DFT results

HSE predicts that tetragonal TiScN₂ (#141) has an energy of formation of -1.91 eV per atom.
isotropic Eliashberg theory in PBEsol predicts that cubic SnRuScLi (#216) has a superconducting temperature by isotropic Eliashberg theory of 1.2 K.
r²SCAN gives rhombohedral BiHoTe₃ (#161) a volume of 36.7 Å³ per atom.
r²SCAN predicts that cubic NiLi₃H (#221) has a calculated band gap of 0.00 eV.
r²SCAN gives AlSn2TaO6 (R3) a mean electron mass of 1.01 electron masses.
optB86b-vdW predicts that rhombohedral PtHgO (#160) has a net moment of 0.00 μB per atom.
r²SCAN, on the structure from r²SCAN+rVV10 gives monoclinic SbAsO₃ (#15) an electronic permittivity in r2SCAN of 4.14.
GGA-PBE predicts that trigonal Nb₂PI₂ (#164) has a density of 5.71 g/cm³, an energy above competing phases of 173 meV/atom, a cohesive energy of 4.58 eV/atom and a states at Fermi level of 0.94 per eV per atom.